Relaxed structures from a DFT study of Ge on As's site at the As core of the 90° Shockley partial in GaAs (F-43m)

They can include metastable forms and reference structures, such as a clean host or a free molecule. Learned potentials proposed many of the starting structures, and made any amorphous part.

The defect in the dipole's cell (As287Ga288Ge, charge -1), relaxed in r2SCAN:
576
Lattice="19.6274 -19.6999 0.0151 21.968 19.6999 -0.0305 0 0 16.0337" pbc="T T T"
As 20.429 -16.824 0.01
Ga 22.721 -15.995 0.01
As 15.678 -13.53 0.011
As 22.624 -13.538 0.007
Ga 18 -12.709 0.012
As 10.98 -10.247 0.022
As 17.969 -10.249 0.008
Ga 20.29 -9.434 0.005
As 20.324 -6.976 0.006
Ga 22.643 -6.153 0
Ga 29.513 -6.193 0.007
Ga 8.594 -6.112 0.017
Ga 15.704 -6.139 0
As 36.235 -3.796 -0.008
As 8.502 -3.656 0.016
As 22.755 -3.693 0.006
As 29.55 -3.736 0.012
Ga 3.808 -2.863 0.014
Ga 18.193 -2.869 -0.001
As 18.539 -0.425 -0.001
Ga 1.102 0.417 0.021
As 35.442 2.828 0.005
As 21.146 2.869 -0.005
Ga 16.644 3.749 -0.002
Ga 23.478 3.706 -0.008
Ga 37.752 3.711 -0.011
As 30.6 6.114 0.033
As 16.712 6.183 0.004
As 23.584 6.163 -0.003
Ga 19.005 6.99 -0.003
Ga 25.913 6.979 0.001
Ga 32.938 6.964 0
As 12.136 9.401 -0.011
As 19.023 9.436 0.001
As 25.946 9.441 -0.002
Ga 14.428 10.205 0.026
Ga 21.318 10.265 -0.007
Ga 28.271 10.266 0.01
As 21.279 12.72 -0.01
As 28.245 12.73 -0.006
Ga 16.683 13.462 -0.009
Ga 23.58 13.546 -0.013
As 23.472 16.001 -0.022
Ga 18.851 16.798 -0.016
As 3.444 -0.413 0.078
Ga 7.908 0.4 0.057
Ga 30.585 3.628 0.088
As 14.401 12.643 0.065
Ga 31.865 -3.027 0.209
Ga 13.891 0.616 0.268
As 32.426 -0.631 0.723
Ga 11.646 0.608 1.301
As 34.72 -0.618 1.741
Ga 12.178 -6.047 1.943
As 12.24 -3.566 1.851
As 28.789 -0.474 1.945
Ga 24.335 0.424 1.927
As 10.971 2.929 1.894
Ga 8.706 7.013 1.943
As 16.979 -16.815 2.012
Ga 19.284 -15.984 2.016
As 19.17 -13.532 2.012
As 26.047 -13.505 1.987
Ga 14.469 -12.743 2.016
Ga 21.477 -12.713 2.009
As 14.465 -10.26 2.009
As 21.441 -10.258 2.006
As 28.307 -10.257 1.986
Ga 30.618 -9.507 1.999
Ga 9.816 -9.384 2.03
Ga 16.801 -9.432 2.014
Ga 23.745 -9.43 2.005
As 30.604 -7.081 2.003
As 16.84 -6.964 2.019
As 23.772 -6.979 2.004
As 9.828 -6.892 2.017
Ga 19.178 -6.153 2.012
Ga 26.08 -6.172 1.995
As 5.025 -3.666 2.026
As 19.301 -3.692 2.018
As 26.167 -3.715 1.996
Ga 35.103 -3.039 2.006
Ga 21.638 -2.86 2.004
Ga 28.477 -2.938 2.012
Ga 14.684 -2.809 1.977
As 21.976 -0.411 1.984
Ga 17.505 0.409 2.03
Ga 39.267 0.431 1.972
As 4.238 2.874 1.998
As 17.72 2.866 2.002
As 24.64 2.874 1.987
Ga 34.149 3.574 2.009
Ga 20.023 3.696 2.002
Ga 27.012 3.675 1.997
Ga 6.493 3.755 1.959
Ga 13.215 3.815 1.969
As 27.087 6.146 2.002
As 34.099 6.076 1.995
As 13.273 6.232 2.002
As 20.13 6.152 2.001
Ga 15.576 6.982 2.01
Ga 22.437 6.987 2.001
Ga 29.435 6.95 2.042
As 15.582 9.417 2.025
As 22.472 9.446 2
As 29.462 9.438 2.015
Ga 17.87 10.238 2.008
Ga 24.785 10.275 2
As 17.831 12.686 2.006
As 24.76 12.736 1.995
Ga 20.114 13.523 1.996
Ga 27.078 13.574 2.001
As 20.008 15.977 1.986
Ga 22.285 16.818 1.982
As 21.955 19.274 1.986
Ga 32.889 -6.304 2.113
Ga 7.345 -2.788 2.063
As 15.214 -0.401 2.058
Ga 4.647 0.426 2.065
As 31.705 2.772 2.139
As 32.852 -3.872 2.239
As 7.03 -0.336 2.202
Ga 31.033 0.391 2.454
As 11.757 -0.361 3.632
Ga 11.193 -2.748 3.912
As 38.07 -0.43 3.915
Ga 27.649 0.403 3.9
Ga 35.683 0.411 3.88
Ga 9.86 3.802 3.923
As 9.847 6.232 3.94
As 20.439 -16.822 4.018
Ga 22.731 -15.993 4.021
As 15.674 -13.542 4.015
As 22.619 -13.543 4.014
Ga 17.998 -12.718 4.014
Ga 24.912 -12.719 4.007
As 10.98 -10.259 4.027
As 17.971 -10.259 4.013
As 24.867 -10.274 4.007
Ga 27.164 -9.475 3.997
Ga 13.303 -9.385 4.005
Ga 20.292 -9.44 4.011
As 20.329 -6.983 4.01
As 27.16 -7.043 4.004
As 13.322 -6.896 3.983
Ga 29.472 -6.336 4.01
Ga 22.644 -6.154 4.006
Ga 15.68 -6.109 4.02
Ga 8.672 -5.996 4.027
As 29.459 -3.92 4.002
As 36.235 -3.77 4.03
As 22.76 -3.698 4.002
As 15.774 -3.643 4.029
As 8.699 -3.489 4.031
Ga 3.785 -2.874 4.019
Ga 25.078 -2.879 3.998
Ga 18.156 -2.849 4.017
As 3.442 -0.42 4.017
As 25.349 -0.423 3.972
Ga 1.124 0.423 3.995
Ga 14.057 0.392 4.046
Ga 20.877 0.419 4.021
As 28.148 2.831 4.025
As 14.289 2.864 3.955
As 21.158 2.871 4.003
As 35.411 2.857 3.997
As 7.574 2.999 3.989
Ga 16.584 3.68 4.001
Ga 23.49 3.704 3.995
Ga 37.749 3.699 3.979
As 16.684 6.135 4.011
As 23.597 6.167 4
Ga 32.938 6.947 4.009
Ga 12.139 7.015 4.002
Ga 18.983 6.958 4.005
Ga 25.925 6.995 4.001
As 12.129 9.441 4.008
As 19.013 9.411 4.006
As 25.968 9.465 4.001
Ga 14.439 10.193 4.037
Ga 21.308 10.25 4.005
Ga 28.299 10.307 4.01
As 21.272 12.706 3.999
As 28.305 12.791 4
Ga 16.685 13.479 4.018
Ga 23.571 13.534 3.996
As 23.458 15.988 3.987
Ga 18.848 16.817 3.98
As 18.526 -0.407 4.075
Ga 30.568 3.611 4.135
As 30.595 6.1 4.074
As 14.421 12.621 4.078
Ga 31.668 -3.049 4.246
Ga 8.07 0.61 4.288
As 31.15 -0.641 4.774
Ga 10.309 0.599 5.325
As 28.848 -0.623 5.762
As 34.77 -0.483 5.929
Ga 39.246 0.419 5.928
As 10.942 2.921 5.904
As 16.956 -16.824 6.017
Ga 19.269 -15.996 6.02
As 19.16 -13.54 6.022
As 26.045 -13.503 6.025
Ga 14.506 -12.701 6.019
Ga 21.469 -12.722 6.02
As 21.433 -10.267 6.018
As 28.31 -10.259 6.002
As 14.483 -10.233 6.006
Ga 30.612 -9.483 6.03
Ga 9.816 -9.389 6.03
Ga 16.816 -9.423 6.015
Ga 23.736 -9.442 6.011
As 30.601 -7.055 6.041
As 16.853 -6.964 6.009
As 23.758 -6.993 6.013
As 9.827 -6.898 6.029
Ga 19.188 -6.153 6.012
Ga 26.066 -6.202 6.015
Ga 12.174 -6.049 6.008
As 26.127 -3.755 6.011
As 4.999 -3.696 6.015
As 19.312 -3.698 6.006
As 12.227 -3.563 6.005
Ga 28.433 -3.034 5.988
Ga 21.648 -2.866 6.006
Ga 35.075 -2.949 6.018
Ga 7.306 -2.808 6.014
As 21.991 -0.419 6.016
Ga 24.312 0.436 5.999
As 4.234 2.879 6.013
As 17.699 2.863 6.011
As 24.623 2.884 6.007
Ga 13.234 3.708 5.968
Ga 20.017 3.685 6.005
Ga 26.977 3.707 6
Ga 34.229 3.688 6.039
Ga 6.499 3.758 6.018
As 20.125 6.145 6.009
As 13.26 6.155 5.987
As 27.076 6.168 6.012
As 34.152 6.153 6.012
Ga 8.711 7.004 5.962
Ga 15.556 6.955 6.016
Ga 22.435 6.976 6.005
Ga 29.42 6.977 6.049
As 15.576 9.396 6.037
As 22.469 9.435 6.007
As 29.456 9.455 6.023
Ga 17.868 10.218 6.01
Ga 24.782 10.261 6.005
As 17.84 12.663 6.008
As 24.75 12.719 6
Ga 20.115 13.528 6.001
Ga 27.065 13.551 5.997
As 20.01 15.987 5.986
Ga 22.289 16.827 5.988
As 21.973 19.287 5.965
Ga 32.897 -6.293 6.093
Ga 14.64 -2.781 6.057
As 6.749 -0.399 6.094
Ga 4.469 0.416 6.055
Ga 17.329 0.417 6.071
As 32.864 -3.859 6.178
As 14.934 -0.332 6.197
As 31.905 2.821 6.155
Ga 32.541 0.433 6.473
As 10.199 -0.386 7.636
Ga 10.814 -2.772 7.913
As 25.511 -0.423 7.937
Ga 27.905 0.428 7.901
Ga 35.923 0.387 7.885
Ga 9.874 3.77 7.924
As 20.429 -16.824 8.027
Ga 22.721 -15.995 8.027
As 15.677 -13.531 8.027
As 22.623 -13.538 8.024
Ga 17.999 -12.71 8.028
Ga 24.907 -12.677 8.017
As 10.98 -10.248 8.038
As 17.968 -10.25 8.024
As 24.881 -10.234 8.017
Ga 13.314 -9.413 8.015
Ga 20.289 -9.434 8.022
Ga 27.186 -9.432 8.008
As 20.324 -6.976 8.022
As 27.205 -6.986 8.021
As 13.354 -6.94 7.99
Ga 22.643 -6.154 8.02
Ga 29.512 -6.194 8.045
Ga 8.594 -6.112 8.034
Ga 15.704 -6.139 8.017
As 36.239 -3.798 7.995
As 8.502 -3.656 8.034
As 15.831 -3.684 8.011
As 22.755 -3.694 8.011
As 29.548 -3.736 8.03
Ga 3.808 -2.863 8.031
Ga 18.192 -2.869 8.017
Ga 25.077 -2.869 8.012
As 18.538 -0.425 8.017
As 38.222 -0.437 7.965
Ga 1.102 0.416 8.039
Ga 20.861 0.418 8.001
As 35.44 2.826 8.022
As 7.629 2.879 7.998
As 21.146 2.869 8.013
As 28.185 2.869 7.978
As 14.362 2.997 8.007
Ga 16.644 3.749 8.016
Ga 23.477 3.706 8.011
Ga 37.751 3.71 8.005
As 30.601 6.11 8.048
As 9.842 6.202 7.96
As 16.712 6.184 8.022
As 23.584 6.163 8.015
Ga 12.142 6.972 7.988
Ga 19.005 6.99 8.015
Ga 25.912 6.98 8.019
Ga 32.937 6.962 8.018
As 12.137 9.398 7.998
As 19.023 9.436 8.02
As 25.946 9.441 8.016
Ga 14.429 10.203 8.04
Ga 21.318 10.265 8.011
Ga 28.271 10.265 8.028
As 21.279 12.72 8.007
As 28.245 12.729 8.011
Ga 16.684 13.46 8.004
Ga 23.58 13.546 8.005
As 23.472 16.001 7.995
Ga 18.853 16.798 7.992
As 3.444 -0.413 8.094
Ga 7.908 0.399 8.074
Ga 30.586 3.623 8.105
As 14.402 12.64 8.085
Ga 31.864 -3.032 8.247
Ga 13.891 0.616 8.286
As 32.422 -0.633 8.754
Ga 11.646 0.609 9.318
As 34.721 -0.624 9.759
As 12.241 -3.565 9.868
As 10.971 2.929 9.911
As 16.978 -16.816 10.029
Ga 19.283 -15.985 10.032
As 19.168 -13.533 10.029
As 26.045 -13.507 10.004
Ga 14.469 -12.742 10.033
Ga 21.475 -12.714 10.026
As 14.466 -10.26 10.026
As 21.439 -10.26 10.023
As 28.307 -10.26 10.006
Ga 30.62 -9.512 10.009
Ga 9.816 -9.384 10.047
Ga 16.801 -9.432 10.031
Ga 23.742 -9.431 10.024
As 30.603 -7.099 10.027
As 16.841 -6.964 10.035
As 23.772 -6.981 10.021
As 9.828 -6.892 10.033
Ga 19.179 -6.153 10.028
Ga 26.08 -6.166 10.027
Ga 12.179 -6.046 9.96
As 5.023 -3.666 10.043
As 19.307 -3.693 10.033
As 26.169 -3.71 10
Ga 35.109 -3.049 10.012
Ga 21.647 -2.862 10.019
Ga 14.686 -2.808 9.995
As 28.789 -0.476 9.953
As 21.979 -0.413 10.001
Ga 17.506 0.409 10.048
Ga 24.338 0.421 9.951
Ga 39.266 0.43 9.99
As 4.236 2.872 10.016
As 17.72 2.867 10.021
As 24.642 2.872 10.004
Ga 34.146 3.574 10.027
Ga 20.024 3.696 10.02
Ga 27.015 3.672 10.016
Ga 6.491 3.754 9.976
Ga 13.214 3.818 9.985
As 27.089 6.143 10.017
As 34.1 6.077 10.012
As 13.271 6.235 10.017
As 20.13 6.152 10.019
Ga 8.704 7.012 9.96
Ga 15.574 6.984 10.026
Ga 22.437 6.987 10.019
As 15.579 9.419 10.042
As 22.471 9.446 10.018
As 29.462 9.437 10.031
Ga 17.867 10.24 10.024
Ga 24.785 10.274 10.018
As 17.828 12.688 10.024
As 24.759 12.735 10.013
Ga 20.111 13.523 10.013
Ga 27.077 13.573 10.018
As 20.003 15.977 10
Ga 22.281 16.817 9.997
As 21.953 19.273 10.002
Ga 32.879 -6.299 10.128
Ga 28.495 -2.95 10.071
Ga 7.344 -2.789 10.081
As 15.214 -0.4 10.076
Ga 4.646 0.425 10.082
Ga 29.436 6.949 10.059
As 7.03 -0.336 10.219
As 31.707 2.77 10.155
As 32.869 -3.872 10.264
Ga 31.023 0.391 10.49
As 11.757 -0.36 11.649
Ga 11.193 -2.747 11.929
As 38.069 -0.43 11.932
Ga 27.662 0.397 11.92
Ga 35.681 0.409 11.897
Ga 9.859 3.802 11.94
As 20.435 -16.825 12.035
Ga 22.728 -15.997 12.038
As 15.674 -13.542 12.032
As 22.615 -13.548 12.031
Ga 17.998 -12.718 12.031
Ga 24.906 -12.726 12.023
As 10.981 -10.257 12.043
As 17.971 -10.259 12.03
As 24.859 -10.284 12.024
Ga 27.152 -9.479 12.013
Ga 13.304 -9.384 12.022
Ga 20.291 -9.441 12.027
As 27.164 -7.059 12.02
As 20.329 -6.984 12.026
As 13.324 -6.895 12
Ga 29.466 -6.292 12.02
Ga 22.644 -6.155 12.023
Ga 15.682 -6.108 12.037
Ga 8.672 -5.996 12.044
Ge 29.453 -3.932 12.009
As 36.235 -3.768 12.047
As 22.765 -3.7 12.019
As 15.779 -3.642 12.046
As 8.699 -3.489 12.048
Ga 3.782 -2.875 12.036
Ga 18.163 -2.85 12.034
Ga 25.089 -2.888 12.012
As 3.44 -0.421 12.034
As 25.358 -0.428 11.989
Ga 1.122 0.42 12.012
Ga 20.881 0.417 12.039
As 28.152 2.829 12.042
As 14.287 2.868 11.972
As 21.16 2.87 12.02
As 35.41 2.856 12.014
As 7.574 2.998 12.005
Ga 16.583 3.682 12.018
Ga 23.493 3.701 12.012
Ga 37.747 3.698 11.995
As 16.682 6.137 12.028
As 9.847 6.232 11.957
As 23.598 6.165 12.017
Ga 32.939 6.949 12.025
Ga 12.137 7.018 12.019
Ga 18.981 6.96 12.022
Ga 25.927 6.991 12.018
As 12.127 9.441 12.026
As 19.01 9.413 12.023
As 25.969 9.462 12.018
Ga 21.306 10.251 12.022
Ga 28.3 10.306 12.027
As 21.269 12.706 12.017
As 28.305 12.79 12.016
Ga 16.678 13.482 12.036
Ga 23.569 13.534 12.013
As 23.454 15.988 12.004
Ga 18.846 16.816 11.998
As 18.529 -0.408 12.091
Ga 14.057 0.395 12.063
As 30.596 6.102 12.09
Ga 14.433 10.198 12.054
As 14.414 12.625 12.095
Ga 30.57 3.613 12.15
Ga 31.627 -3.083 12.267
Ga 8.07 0.61 12.305
As 31.156 -0.647 12.801
Ga 10.309 0.6 13.342
As 28.847 -0.633 13.787
As 34.767 -0.48 13.947
Ga 39.244 0.418 13.945
As 10.941 2.922 13.921
As 16.955 -16.825 14.034
Ga 19.268 -15.997 14.037
As 19.159 -13.541 14.039
As 26.044 -13.505 14.041
Ga 14.508 -12.698 14.036
Ga 21.468 -12.723 14.037
As 21.431 -10.268 14.035
As 28.31 -10.261 14.016
As 14.485 -10.231 14.023
Ga 9.817 -9.388 14.047
Ga 16.817 -9.422 14.032
Ga 23.734 -9.442 14.025
As 30.597 -7.065 14.045
As 16.855 -6.963 14.026
As 23.759 -6.994 14.029
As 9.827 -6.897 14.045
Ga 19.19 -6.152 14.029
Ga 26.066 -6.194 14.015
Ga 12.175 -6.049 14.024
As 4.998 -3.696 14.031
As 19.318 -3.698 14.025
As 26.125 -3.749 14.04
As 12.229 -3.562 14.022
Ga 28.443 -3.061 13.963
Ga 21.657 -2.868 14.024
Ga 35.08 -2.946 14.041
Ga 7.305 -2.808 14.03
As 21.996 -0.42 14.034
Ga 24.318 0.432 14.012
As 4.232 2.877 14.03
As 17.699 2.863 14.027
As 24.626 2.881 14.025
Ga 13.233 3.711 13.986
Ga 20.017 3.685 14.02
Ga 26.983 3.7 14.018
Ga 6.498 3.757 14.035
As 20.124 6.145 14.025
As 13.257 6.159 14.007
As 27.078 6.164 14.03
As 34.155 6.159 14.028
Ga 8.71 7.004 13.979
Ga 15.554 6.958 14.033
Ga 22.435 6.975 14.02
As 22.468 9.435 14.023
As 29.456 9.455 14.039
Ga 17.865 10.22 14.028
Ga 24.782 10.26 14.021
As 17.835 12.666 14.026
As 24.749 12.719 14.016
Ga 20.111 13.528 14.019
Ga 27.064 13.55 14.014
As 20.005 15.987 14.006
Ga 22.285 16.826 14.007
As 21.971 19.286 13.983
Ga 30.613 -9.482 14.052
Ga 32.884 -6.284 14.11
Ga 14.642 -2.78 14.072
As 6.748 -0.399 14.111
Ga 4.468 0.415 14.072
Ga 17.33 0.417 14.087
Ga 34.231 3.695 14.056
Ga 29.421 6.978 14.065
As 15.572 9.399 14.054
As 32.878 -3.851 14.189
As 14.935 -0.332 14.213
As 31.908 2.837 14.174
Ga 32.535 0.449 14.477
As 10.199 -0.386 15.652
Ga 10.814 -2.772 15.929
Ga 27.916 0.419 15.898
Ga 35.924 0.39 15.897
Ga 9.874 3.77 15.942
Ga 24.907 -12.676 16.032
As 24.881 -10.234 16.031
Ga 13.314 -9.412 16.032
Ga 27.186 -9.43 16.018
As 27.205 -6.985 16.026
As 13.354 -6.94 16.007
As 15.832 -3.683 16.028
Ga 25.076 -2.866 16.025
As 25.516 -0.422 15.956
As 38.222 -0.437 15.983
Ga 20.861 0.418 16.016
As 7.63 2.879 16.015
As 28.187 2.864 16.004
As 14.362 2.997 16.023
As 9.842 6.203 15.977
Ga 12.141 6.974 16.011
